## NaV2O4 (Fd-3m)
LAK results
total magnetic moment per atom: 0.4 μ_B/atom

## half-Heusler IrMnSb (F-43m), +2.4% uniaxial strain along [001]
DFT (PBE) results
total magnetic moment per atom: 1.0 μ_B/atom
experiment: unstrained IrMnSb (C1_b half-Heusler, F-43m): saturation moment per atom = 1.27 μB

## RbFeF4 (P4/mmm), +3% biaxial strain in the (001) plane, other dimensions held
r2SCAN meta-GGA results
total magnetic moment per atom: 0.0 μ_B/atom

## NiAu (C2/m)
DFT-LDA results
total magnetic moment per atom: 0.2 μ_B/atom

## crednerite (CuMnO2), +1.5% uniaxial strain along [010]
DFT (PBEsol) results
total magnetic moment per atom: 1.0 μ_B/atom

## BiVSe4 (P-6m2)
HSE06 hybrid DFT results
total magnetic moment per atom: 0.2 μ_B/atom

## CoPt (Pm-3m)
DFT-LDA results
total magnetic moment per atom: 1.0 μ_B/atom
experiment: CoPt (tetragonal, P4/mmm): saturation moment per atom = 1.18 μB

## CoSb2O4 (P42/mbc)
r2SCAN meta-GGA results
total magnetic moment per atom: 0.0 μ_B/atom